Computed values

| Crystal | Symmetry | Method | Remark | Formation energy referenced to the P4/nmm phases of ZrOTe and ZrOS [meV atom⁻¹] |
|---|---|---|---|---|
| Zr4O4TeS3 | I4mm, no. 107 | rev-vdW-DF2 | doubtful: the cell and its end members may not have kept one structure | 77.68 |
| Zr2O2TeS | Imma, no. 74 | MACE-MPA-0+D3(BJ) (machine-learned potential) | doubtful: the cell and its end members may not have kept one structure | 70.77 |